Simulation summary

compound; symmetry; system; theory; remark; result
cubic ZnRhTe; F-43m; +2.4% biaxial strain parallel to (110); vdW-DF2; -; "mean Fermi velocity 4.906 10⁵ m/s; energy relative to the unstrained cell 3.891 meV/atom; mean in-plane stress, positive in tension 1.189 GPa"
ZrZnPbAl; Pmmm; -2.4% biaxial strain in the (001) plane, other dimensions held; r²SCAN; doubtful; mean Fermi velocity 6.175 10⁵ m/s
hexagonal zirconium monogermanide; P63/mmc; starting prototype: wurtzite; GGA-PBEsol; doubtful; mean Fermi velocity 4.471 10⁵ m/s
LaBi; P4/mmm; -; SCAN; doubtful; mean Fermi velocity 3.737 10⁵ m/s
PdS; P63/mmc; +2% biaxial strain in the (0001) plane; GGA-PBEsol; doubtful; mean Fermi velocity 3.724 10⁵ m/s
tetragonal indium monobismuthide; P4/nmm; +3% biaxial strain parallel to (100); WC; doubtful; mean Fermi velocity 6.644 10⁵ m/s
cubic Ge3Sn; Fm-3m; -; HSE; doubtful; mean Fermi velocity 10.38 10⁵ m/s
LiCu3; Pm-3m; on the lattice of AuCu3; GGA-PBEsol; doubtful; mean Fermi velocity 7.842 10⁵ m/s
rhombohedral BaNi2Si; R3m; -; HSE; doubtful; mean Fermi velocity 4.614 10⁵ m/s
Nb2MoNi; P4/mmm; -; r²SCAN; doubtful; mean Fermi velocity 3.301 10⁵ m/s
cubic MgIn3; Pm-3m; -; HSE; doubtful; mean Fermi velocity 14.94 10⁵ m/s
ZrIr2Co; P4/mmm; -; GGA-PBEsol; -; mean Fermi velocity 3.952 10⁵ m/s
cubic TaCu; Pm-3m; -; optB88-vdW; doubtful; mean Fermi velocity 3.608 10⁵ m/s
tetragonal SiPd2; I4/mmm; -; WC; doubtful; mean Fermi velocity 7.952 10⁵ m/s
orthorhombic BaSn; Cmcm; -; GGA-PBEsol; -; "mean Fermi velocity 3.167 10⁵ m/s; energy relative to the P63/mmc structure -227.4 meV/atom"
tetragonal Ni2CuGa; P4/mmm; -; r²SCAN; doubtful; mean Fermi velocity 4.021 10⁵ m/s